PBE0-D3(BJ) run on gas-phase reaction BMe2(CH2Ph) → BMe2 + CH2Ph finished: R(B-C_LG) in the reactant, LG = leaving group = 1.581 Å, total bond order to the leaving ligand (Wiberg-Mayer analysis) = 0.98, relaxed force constant of the cleaved bond, before cleavage = 341 N/m, Σq_Bader over the atoms of the leaving ligand, reactant state = -0.67 e, electronic bond dissociation energy without fragment relaxation = 446 kJ/mol
r²SCAN run on amorphous oxide with a metal composition of In:Ga:Zn = 4:1:1, O atom (bonded to 2 In and 1 Ga; to 3 In and 1 Ga without the defect; 2.61 Å from the defect) at interstitial H (charge -1; as H on metal; nearest metals Zn at 1.7 Å, In at 2.1 Å, Ga at 2.2 Å, In at 3.2 Å and In at 3.7 Å) (remark: not checked against measurements; a learned potential made the glass; usually not the lowest form at this charge; includes a lasting rearrangement of the glass; without the cell's charged background, about 0.2 eV higher per unit of positive charge; with the core hole its sign may differ) finished: initial-state O 1s core-level shift (CLS) from the mean O binding energy in the defect-free film = -0.12 eV, initial-state O 1s core-level shift (CLS) from the same atom's binding energy in the pristine structure = -0.10 eV
PBE0-D3(BJ)//ωB97X-D3(BJ) run on gas-phase ion-pair formation e⁻ + Hf(OMe) → Hf⁺ + OCH3⁻ + e⁻ (remark: not checked against measurements; an atom's spin-orbit lowering may be too small) finished: thermodynamic energy threshold E_thr at 0 K = 10.28 eV
GGA-PBEsol run on polar orthorhombic (Pca21) HfO2 with Gd on 12.5% of the cation sites, Ge on 6.25% of the cation sites and compensating vacancies on 3.12% of the O sites, stress-free, one quasi-random Hf26Gd4Ge2O62 cell, lowest unconstrained path found for polarization reversal in 32 formula units (remark: not checked against measurements) finished: polarisation switching barrier = 106.9 meV per formula unit
r2SCAN-D4/SMD//B3LYP-D4 with no outer waters run on the aqueous conversion of [ZrF4(H2O)4] (dodecahedral, singlet) to [ZrF4(H2O)3] (capped octahedral, singlet), balanced by liquid water (remark: not checked against measurements) finished: standard Gibbs energy difference (products − reactants) at 25 °C = -0.5 kJ/mol
HISS + transition-state theory with a kT/h prefactor run on vacant O site near the boundary between non-crystalline HfO2 and non-crystalline InGaZn4O7, 1.0 Å into the amorphous HfO2 from interface 1, total charge 0, reaction: the O vacancy + H2 → 2 H on its cations (remark: one path at one site in one model; not checked against measurements) finished: log10(kf/s⁻¹) with zero-point energy correction at 125 °C = 10.5, log10(kf/s⁻¹) with zero-point energy correction at 400 °C = 11.7, log10(k_rev/s⁻¹) with zero-point energy correction at 125 °C = -11.3, log10(k_rev/s⁻¹) with zero-point energy correction at 400 °C = -1.2
LAK on r2SCAN geometries run on a-In-Zn-O (cation ratio In:Zn = 1:3), O atom (bonded to 1 In and 3 Zn; 3.97 Å from the defect) at interstitial H (charge -1; as H on metal; nearest metals Zn at 1.7 Å, Zn at 1.8 Å, Zn at 2.5 Å, Zn at 2.6 Å and Zn at 3.0 Å) (remark: such values missed their lab check; a learned potential made the glass; usually not the lowest form at this charge; includes a lasting rearrangement of the glass) finished: ¹⁷O quadrupolar coupling constant C_Q = -2.59 MHz
ωB97X-D3(BJ) run on gaseous TiH3Cl⁻, doublet, anion of: chlorotrihydridotitanium finished: vibrational zero-point energy = 0.427 eV, lowest harmonic wavenumber ν̃_min = 161 cm⁻¹, highest vibrational frequency in the harmonic approximation = 1582 cm⁻¹
r2SCAN+rVV10 run on coherent epitaxial Ti film on Ag(111), film thickness of 3 monolayers finished: work function, φ = 4.17 eV, nearest-neighbor distance from the first layer to substrate Ag = 2.89 Å, layer-resolved Hirshfeld spin moment per atom of the top layer, absolute value = 1.28 μ_B, top-layer d-band centroid relative to the Fermi energy = 1.27 eV
r2SCAN + T-matrix and Boltzmann transport run on β-Si3N4, As substitutional on N (AsN), As_N at Wyckoff position 6h, q = 0, relaxed off-center, defect concentration 1 × 10²⁰ cm⁻³, orientational average (remark: this method missed its lab check; may not be converged in the phonon mesh; this method makes the pure crystal's conductivity far too high) finished: κ_lat at 300 K with the defects modeled as pure mass disorder = 99.6 W/m-K, κ_lat at 300 K with the defect modeled as a pure force-constant perturbation = 111 W/m-K
r2SCAN+rVV10 run on O vacancy in the interfacial region of orthorhombic Hf0.5Zr0.5O2(100) on amorphous SiO2, 0.7 Å into the orthorhombic Hf0.5Zr0.5O2 from interface 1, total charge 0, reaction: the O vacancy + H2 → 2 H on its cations (remark: one path at one site in one model; the H2 is bound to the site; not checked against measurements) finished: energy of the final state with respect to the neutral site plus free H2 = -1.47 eV
ωB97M-V/SMD//B3LYP-D4 with 12 explicit outer waters and a learned potential's vibrations run on aqueous conversion of [TaO(C2H4NO2)2(OH)(H2O)] (pentagonal bipyramidal, singlet, ligand bound by 2 amine N and 2 carboxyl O) to [TaO(C2H4NO2)(C2H5NO2)(OH)2] (octahedral, singlet, ligand bound by 1 amine N and 2 carboxyl O, protonated at amine N), balanced by liquid water; ligand, in any protonation state: glycinate (remark: not checked against measurements; unsure by about 10 kJ/mol) finished: standard Gibbs energy difference (products − reactants) at 25 °C = 13.0 kJ/mol
optB88-vdW//r2SCAN+rVV10 run on amorphous Al2O3 surface bearing 7.2 OH groups per nm², reaction O-H* + Mo(NtBu)2(NMe2)2 → O-Mo(NtBu)2(NMe2)* + HNMe2 (Mo(NtBu)2(NMe2)2 = bis(tert-butylimido)bis(dimethylamido)molybdenum) at a full inhibitor layer of acetylacetone (enol) (bound by Hacac + OH* → C5H7O2* + H2O; 3.6 per nm²), less one molecule per cell,, 1.11 nm² supercell (remark: not checked against measurements; a lower path may exist; one patch of a glass that a learned potential made; the slab has a lower form) finished: energy of the transition state with respect to the separated reactants = 0.53 eV, change in transition-state energy on inhibition, inhibited minus uninhibited, most favourable site on each surface = 1.81 eV
r2SCAN+rVV10 run on alpha-cristobalite SiO2 (101) surface, single silanol coverage 4.9 /nm², reaction O-Ru(EtCp)* + O3 → O-Ru(EtCpO3)* (oxidant's insertion; following O-H* + Ru(EtCp)(dmpd) → O-Ru(EtCp)* + Hdmpd; the grafted Ru is bonded to one O and one OH of the surface; dmpd = 2,4-dimethylpentadienyl), 1.63 nm² surface cell (remark: not checked against measurements; its electronic state is in doubt; the surface has already gained unpaired spins) finished: adsorption energy before reaction (negative if bound) = -1.29 eV
ωB97M-V/C-PCM//B3LYP-D4 run on scission of the Si-N bond of Si(NHSiH3)2(OH)-NHSiH3 (a Si3N4 model cluster) by H2F3⁻ in aqueous solution, explicit solvation by 3 further H2O, 1 mol dm⁻³ etchant, by an associative mechanism (remark: this method missed its lab check; the change with temperature is unreliable; ωB97M-V's Si-N barriers are far below those from measured etch rates) finished: log10 of the pseudo-first-order Eyring rate constant per bond in s⁻¹ at 80 °C and 1 mol/L etchant = 2.7
PBEsol Born charges run on hydrogen-terminated diamond (111) surface with one H on each surface C, cell's unreacted C-H bonds (12, held in place) around the step C-H* + SiMe3(NMe2) → C-SiMe3* + HNMe2, cell area 0.9 nm² (remark: not checked against measurements; the product may have lower forms; rough, from few k-points) finished: post-reaction IR intensity summed over their stretching modes, with the field perpendicular to the surface = 119 km/mol
ωB97M-V/SMD//B3LYP-D4 run on the intermediate in the aqueous cleavage of the Si-F bond of Si(OH)3-F by water (helped by HF), 3 further explicit waters, etchant at 1 mol/L, associative path; at this point: adduct finished: Si–F(leaving group) Wiberg bond index = 0.50, intrinsic atomic orbital partial charge on the central silicon atom = 1.92 e, q_IAO(leaving F) = -0.65 e
CCSD(T)//ωB97X-D3(BJ) run on gas-phase DEA reaction RuOF4 + e⁻ → RuF4⁻ + O (remark: not checked against measurements; some of this molecule's thresholds have a large triples correction) finished: thermodynamic energy threshold E_thr at 0 K = -0.97 eV
B3LYP-D4/C-PCM run on Mo–O bond cleavage in MoO2(OH)-OMoO2OH (a cluster model of MoO3) by HF together with H3O⁺ in aqueous solution, 1 M pre-complexed etchant, +3 explicit H2O, new metal-ligand bond forms first (remark: this method missed its lab check; rough, as its top isn't a saddle; B3LYP-D4 and ωB97M-V disagree, so the saddle may be misplaced; the metal has fewer neighbors than in many solids, so may react far more easily than its film; the metal may hold too few waters; ωB97M-V's barriers on metals are below measured ones; forms with a further bridge, which can be much lower, were left out) finished: Gibbs free energy increase at 25 °C between the two points that define the ωB97M-V barrier = 1.8 kJ/mol
LAK run on Ba2Cd3Bi4 (space group #64), r²SCAN meta-GGA geometry, axes labelled b, c, a from longest to shortest (remark: without dispersion, so weakly bound layers or chains may lie too far apart) finished: Sharvin conductance per unit area through the (111) plane = 0.245 ×10¹⁵ S/m²
unimolecular rate theory on ωB97M(2)//PBE0-D3(BJ) run on gaseous CHCF, 10 Pa in a N2 background of 100 Pa (remark: the same calculation in ωB97M-V missed its lab check on main-group rates; faster routes may be missing) finished: decadic logarithm of the maximum total rate coefficient for single-step unimolecular decomposition in s⁻¹ at 100 °C = -62.3, decadic logarithm of the maximum total rate coefficient for single-step unimolecular decomposition in s⁻¹ at 200 °C = -46.4, decadic logarithm of the maximum total rate coefficient for single-step unimolecular decomposition in s⁻¹ at 300 °C = -36.0, decadic logarithm of the maximum total rate coefficient for single-step unimolecular decomposition in s⁻¹ at 400 °C = -28.8
LAK on r2SCAN geometries run on amorphous oxide with a metal composition of In:Ga:Zn = 1:1:2, O atom (bonded to 1 In, 1 Ga and 2 Zn; 2.84 Å from the defect) at an O vacancy holding one H (charge +1; as H on metal; the missing O was bonded to 1 Ga and 2 Zn; nearest metals Ga at 1.8 Å, Zn at 2.0 Å, Zn at 2.5 Å, Zn at 3.5 Å and Zn at 3.7 Å) (remark: such values missed their lab check; a learned potential made the glass) finished: ¹⁷O quadrupolar coupling constant C_Q = -2.92 MHz
HSE06 on r2SCAN geometries run on amorphous oxide with a metal composition of In:Ga:Zn = 1:3:6, O atom (bonded to 2 Ga and 2 Zn at 1.90 to 2.20 Å), pristine structure from quench run 2 (remark: such values missed their lab check; a learned potential made the glass) finished: ¹⁷O quadrupolar coupling constant C_Q = 3.33 MHz
HSE06 on r2SCAN geometries (VASP) run on Si (space group #227), Ti_Si at the ISF on the (111) plane, net charge 0, measured from its energy on the bulk site (remark: not checked against measurements) finished: relative energy of the site with local hexagonal stacking at a distance of 0.4 Å from the middle of the fault = -0.084 eV, relative energy of the site with local hexagonal stacking at a distance of 2.8 Å from the middle of the fault = -0.046 eV
r2SCAN-D4//ωB97X-D3(BJ) run on the gas-phase dissociative ionization e⁻ + HfF3Cl → HfF2Cl⁺ + F + 2 e⁻ (remark: not checked against measurements) finished: thermodynamic energy threshold E_thr at 0 K = 14.85 eV
optB88-vdW//rev-vdW-DF2 run on Ni-terminated (100) surface of δ-phase Ni2Si with adsorbed C atoms (lattice axes b < a < c), surface cell area 1.05 nm² (remark: not checked against measurements; the surface itself rearranges) finished: E_form per adsorbate (mean, 3.8 nm⁻², reference states CH4(g), H2(g)) = 2.67 eV, E_form per adsorbate (mean, 5.7 nm⁻², reference states CH4(g), H2(g)) = 2.74 eV
r2SCAN-D4/SMD//B3LYP-D4 run on HF2⁻-mediated Ge–O bond breaking with NH4⁺ participation in the GeO2 model compound Ge(OH)3-OGe(OH)3 in water, extra explicit H2O: 3, etchant: 1 mol/L, preassociated, mechanism: associative (remark: this method missed its lab check) finished: largest free energy barrier at 25 °C measured from the reactants or any preceding minimum = 18.0 kJ/mol, log10(k_Eyring/s⁻¹) per bond at 25 °C with 1 mol/L pre-associated etchant = 9.6
ωB97M-V//r2SCAN+rVV10 run on B2H6/hydroxylated anatase TiO2(001), terminal OH density 4.7 nm⁻², molecular adsorption, coverage 0.78 nm⁻² (remark: not checked against measurements; the real surface's reconstruction is left out) finished: electronic adsorption energy ΔE_ads, exothermic negative = -0.34 eV
ωB97X-D3(BJ) run on gaseous GaF3⁺, doublet, cation of: gallium trifluoride finished: Hirshfeld charge on Ga = 1.13 e, least positive Hirshfeld charge at a single F center = -0.15 e, most positive fluorine Hirshfeld atomic charge = 0.01 e, Hirshfeld atomic spin population of gallium = -0.01, minimum Hirshfeld spin population on any F atom = 0.00, highest F Hirshfeld spin population = 0.50
harmonic transition-state theory on optB88-vdW//rev-vdW-DF2 run on H atom transfer from adsorbed CH2 to the Si-terminated Mo3Si(110) surface, leaving CH* (remark: the same calculation in rev-vdW-DF2 missed its lab check on barriers) finished: log10 kf(200 °C) in s⁻¹ = 8.5, log10 kf(300 °C) in s⁻¹ = 9.3, log10 kf(400 °C) in s⁻¹ = 9.9, log10 of the backward rate constant in site⁻¹ s⁻¹ at 300 °C and unit coverages = 12.1
PBE0-D3(BJ)//ωB97X-D3(BJ) run on the gas-phase dissociative electron attachment e⁻ + HfCl(OH) → Hf(OH)⁻ + Cl (remark: not checked against measurements; the spin-orbit correction may lower a closed shell slightly too much) finished: thermodynamic energy threshold E_thr at 0 K = 5.00 eV
r2SCAN+rVV10 on r2SCAN geometries run on an extra Na atom in amorphous Ta3N5, Fermi level at mid-gap (remark: not checked against measurements; a learned potential made the glass) finished: minimum-energy charge state q = 1 e